Computed values

When the (101) face of tetragonal Rh5Zn (#123) (13.1 Å thick film) is calculated with PBEsol, the surface energy is 2.56 J/m2.

When the (110) face of orthorhombic CaCuO2 (#65) (8.1 Å thick film) is calculated with r2SCAN, the surface energy is 1.34 J/m2.

When the (11-20) surface of Ru2PtNi (R3m) (8.0 Å film) is calculated with PBEsol, the surface energy is 2.79 J/m2.

We ran MACE-MPA-0 (machine-learned potential) on the (110) face of tetragonal Ti2InAl (#123) (4.1 Å thick film) and found that its surface energy is 1.35 J/m2.

We ran PBEsol on the (001) face of orthorhombic AuAg (#74) (12.1 Å thick film) and found that its surface energy is 1.16 J/m2.

When the (100) face of tetragonal La2NTe (#129) (9.4 Å thick film) is calculated with rMS-RPBEl (remark: doubtful: it includes the strain energy of another functional's geometry), the surface energy is 0.53 J/m2.

When the (001) face of cubic V2Al3 (#213) (10.0 Å thick film) is calculated with r2SCAN, the surface energy is 1.79 J/m2.

We ran PBEsol on the (10-10) face of rhombohedral ScHf2Rh4Zn (#166) (3.9 Å thick film) and found that its surface energy is 2.12 J/m2.

When the (11-20) surface of PdNiAuIn2 (P3m1) (8.7 Å film) is calculated with PBEsol, the surface energy is 1.12 J/m2.

When the (110) face of cubic TaCo2Al (#225) (4.2 Å thick film) is calculated with r2SCAN, the surface energy is 2.67 J/m2.

We ran PBEsol on the (100) surface of Rb2TiF5 (Immm) (10.0 Å film) and found that its surface energy is 0.39 J/m2.

We ran HSE06 on the (110) face of tetragonal Sc5PdNi4 (#123) (4.5 Å thick film) (remark: doubtful: it includes the strain energy of another functional's geometry) and found that its surface energy is 1.23 J/m2.

When the (10-10) face of trigonal NbTi2C3 (#164) (8.0 Å thick film) is calculated with r2SCAN, the surface energy is 3.82 J/m2.

We ran HSE06 on the (10-10) face of hexagonal Y3NiIn5 (#189) (6.4 Å thick film) (remark: doubtful: it includes the strain energy of another functional's geometry) and found that its surface energy is 1.08 J/m2.

We ran r2SCAN on the (101) face of tetragonal PdNi2Al3 (#123) (13.8 Å thick film) and found that its surface energy is 2.14 J/m2.

When the (10-10) face of hexagonal Zr3Rh2NiGa3 (#189) (18.5 Å thick film) is calculated with LDA (remark: doubtful: it includes the strain energy of another functional's geometry), the surface energy is 2.42 J/m2.

We ran SevenNet-l3i5 (machine-learned potential) on the (001) face of monoclinic Pt4AuSn (#11) (13.8 Å thick film) and found that its surface energy is 0.80 J/m2.

When the (001) face of orthorhombic TiCuB (#63) (7.5 Å thick film) is calculated with HSE06 (remark: doubtful: it includes the strain energy of another functional's geometry), the surface energy is 2.92 J/m2.

We ran LDA on the (0001) face of trigonal WCuAl (#151) (6.4 Å thick film) (remark: doubtful: it includes the strain energy of another functional's geometry) and found that its surface energy is 2.13 J/m2.

When the (110) surface of Ti4Fe5Ga (P4/mmm) (4.1 Å film) is calculated with PET-OMat-S (machine-learned potential), the surface energy is 2.10 J/m2.

We ran r2SCAN+rVV10 on the (100) surface of AuAsO3 (C2/m) (9.7 Å film) (remark: doubtful: it includes the strain energy of another functional's geometry) and found that its surface energy is 0.85 J/m2.

When the (010) face of orthorhombic ScPdP (#62) (7.6 Å thick film) is calculated with r2SCAN+SOC (remark: doubtful: it includes the strain energy of another functional's geometry), the surface energy is 1.78 J/m2.

We ran r2SCAN on the (010) surface of Ag2MnCr2S6 (C2/m) (15.4 Å film) and found that its surface energy is 0.69 J/m2.

We ran r2SCAN on the (100) face of tetragonal TiTaCu (#129) (4.8 Å thick film) and found that its surface energy is 2.32 J/m2.